Task: estimate the r2SCAN+U+rVV10 result for Tl2MnCl2F2 [I4/mmm, No. 139].
Answer: Vzz at the Tl nucleus 6.67 ×10²¹ V/m², η of the EFG at Tl 0.00, Vzz at the Mn nucleus 0.047 ×10²¹ V/m², η of the EFG at Mn 0.06, Mn NQCC (absolute value) 0.378 MHz and highest ν_NQR(Mn) 0.113 MHz

Task: estimate the r2SCAN result for Fr2UTe3O12 [R-3m, No. 166].
Answer: mean atomic volume 16.6 Å3/atom

Q: What does r2SCAN give for Zr5TaSi4 [P4/m, No. 83]?
A: The mean atomic volume is 18.2 Å3/atom.

Task: estimate the r2SCAN result for FeNi12Ge3 [P4/mmm].
Answer: mean atomic volume 11.0 Å3/atom

Q: What does r2SCAN+rVV10 give for C13H12ClNO2 [P-1, No. 2]?
A: The formation energy per atom is -0.18 eV per atom.

Q: What does r2SCAN+rVV10 give for Cs2Sc2USe6 [C2/m, No. 12]?
A: The splitting between the top valence band and the next same-spin band is 0.00 eV.

Task: estimate the HSE06 result for RbCaCrO4 [P2_1/m, No. 11].
Answer: largest sphere-integrated Cr moment magnitude 0.76 μB

Task: estimate the r2SCAN result for TaRuRhZn [F-43m].
Answer: ratio of absorption cross-section to particle volume for a small sphere suspended in water at wavelengths of 400 to 700 nm 7.8 μm²/μm³ and ratio of absorption cross-section to particle volume for a small sphere suspended in water at wavelengths of 700 to 1350 nm 3.2 μm²/μm³

Q: What does r2SCAN + spin-orbit coupling give for Sr2FeRuO6 [Fm-3m, No. 225]?
A: The magnetocrystalline anisotropy K is -0.19 MJ/m³ and the magnetocrystalline anisotropy energy is -0.072 meV per magnetic atom.

Task: estimate the HSE06 result for Y2Sc2Si2C [I4/mmm].
Answer: computed VBM–CBM gap 0.00 eV

Q: What does r2SCAN give for La2Co2Zn [C2/c, No. 15]?
A: The net magnetization is 0.00 μ_B/atom.

Q: What does r2SCAN shifted to the HSE06 gap give for CaMgTaN3 [P21/m]?
A: The refractive index in the long-wavelength limit is 2.66, the optical dielectric constant is 7.10, the refractive index at 589 nm is 2.93, the double refraction at long wavelengths is 0.254, the 589 nm birefringence is 0.430 and the E_onset (direct absorption, α = 1/μm) is 2.40 eV.

Task: estimate the r2SCAN shifted to the HSE06 gap result for Cs3AcSb2O8 [P-3m1, No. 164].
Answer: refractive index in the long-wavelength limit 1.74, optical dielectric constant 3.03, refractive index at 589 nm 1.77, double refraction at long wavelengths 0.039, 589 nm birefringence 0.043 and Abbe value 37

Q: What does r2SCAN+rVV10 give for Rb3KTl2Cl6 [C2/m, No. 12]?
A: The electron m* at 6° relative to the a axis is 0.58 mₑ, the me* along b is 0.59 mₑ and the conduction-band effective mass at 6° from the normal to the (001) plane is 0.84 mₑ.

Q: What does r2SCAN give for IrGaB [Cmcm]?
A: The PDOS(EF) of iridium 5d orbitals per eV per atom of Ir is 0.35, the PDOS(EF) of gallium 4s orbitals per eV per atom of Ga is 0.11, the PDOS(EF) of gallium 4p orbitals per eV per atom of Ga is 0.23 and the PDOS(EF) of boron 2p orbitals per eV per atom of B is 0.10.

Q: What does r2SCAN+rVV10 give for Ba7BiTe5 [Cmcm]?
A: The magnetic polarization J is 0.019 T and the spin polarisation at the Fermi level is 36 %.